First-principles data

N2 S1 Sr2 (space group P42/mmc, #131) by DFT-r2SCAN -> B0 62 GPa
Ga2O3 (space group Cc) by a fit to the RPA's screening (on r²SCAN's bands) -> screening parameter 1.33 Å⁻¹
B12 C2 Tm1(010) surface (space group Imma, #74) by DFT-r2SCAN -> E_vac − EF 3.77 eV
ordered HfNbMn3Ga0.5Al0.5 (space group R3m, #160) by DFT-r2SCAN -> B0 104 GPa
B1 Pd1 Zr1 (space group Cmmm, #65) by DFT-r2SCAN -> volume per atom 15.1 A^3/atom
In2 Te4 V1 (space group P-3m1, #164) by r²SCAN+rVV10 -> elastic shear modulus 16 GPa, Young's modulus E 40 GPa
CaSiO3 (space group R-3) by DFT-r2SCAN -> B0 178 GPa; vs measured: CaSiO3 (perovskite, Pm-3m): bulk modulus = 246 GPa (298 K, extrapolated to zero pressure (unquenchable phase), K0' fixed at 4, XRD compression)
O6 Os1 Pb2 Sc1(100) surface (space group C2/m, #12) by DFT-r2SCAN -> surface formation energy 0.92 J/m2
Co1 Mg1 Rh2 (space group Fm-3m, #225) by DFT-r2SCAN -> magnetic moment per atom 0.95 μB/atom
In1 Sb1 Te3 (space group R3m, #160) by DFT-HSE06 -> calculated smallest direct gap 0.87 eV, calculated energy gap including spin-orbit interaction 0.14 eV
La1 Mn2 V1 (space group P4/nmm, #129) by DFT-r2SCAN -> crystal density 6.32 g/cm³, decomposition energy (negative if stable) 74 meV atom⁻¹, atomization energy per atom 3.81 eV atom⁻¹, density of states at the Fermi energy 0.54 per eV per atom
Cr1 F1 Fe2 Ni3 O7 (space group Imma, #74) by r²SCAN+U -> elastic shear modulus 68 GPa, Young's modulus E 180 GPa
Ba1 Sb2 (space group P6/mmm, #191) by r²SCAN+rVV10 -> formation enthalpy -0.78 eV atom⁻¹
Ga3 O6 Y1 (space group Pna21, #33) by DFT-r2SCAN -> crystal density 5.28 g/cm³, decomposition energy (negative if stable) 89 meV atom⁻¹, atomization energy per atom 5.46 eV atom⁻¹
Al1 Co1 O3 (space group R3c, #161) by DFT-r2SCAN -> elastic shear modulus 166 GPa, Young's modulus E 411 GPa
Cu3 O12 Os4 (space group P2/m, #10) by r²SCAN+U -> volume per atom 10.6 A^3/atom
SnMo3SiN5 (space group P-3) by r²SCAN+rVV10 -> maximum local moment m_max 1.11 μ_B, saturation magnetisation μ_0M_s 0.00 T, magnitude of the spin polarization at the Fermi level 0.00 %
Al1 Au5 Cu2(041) surface (space group Pbam, #55) by DFT-r2SCAN -> surface formation energy 1.01 J/m2
Ca(BH4)2 (space group P-4n2) by DFT-r2SCAN -> magnetic moment per atom 0.00 μB/atom
Fe1 Pd1 Si1 (space group Pnma, #62) by DFT-r2SCAN -> elastic shear modulus 57 GPa, Young's modulus E 153 GPa
La2 Mo1 O7 Sr1 (space group P21/c, #14) by G₀W₀@r²SCAN -> calculated Eg,dir − Eg (G0W0, no excitonic effects) 0.02 eV
γ-Nb4N3 by DFT-r2SCAN -> magnetic moment per atom 0.00 μB/atom
ScSn2SbS6 (space group P21/c) by HSE06+D3 -> calculated smallest direct gap 1.63 eV, crystal density 4.45 g/cm³
V3CoNi2Si3 (space group Pnma) by DFT-r2SCAN -> elastic shear modulus 105 GPa, Young's modulus E 263 GPa